Calculated properties

r2SCAN+rVV10 run on H/Ge(110) at a coverage of one H on every top-layer Ge atom, etch step (*Ge)Ge(OH)3 + H2O(g) + NH3(g) → *GeH + Ge(OH)4(g) + NH3(g) (H2O breaking the last Ge-Ge back bond, with NH3 as the proton's relay; once the site has reacted with 2 H2O), 1.36 nm² supercell (remark: may include the relief of strain in an etched pit) finished: Ge–H distance of the newly created bond at the product geometry = 1.54 angstrom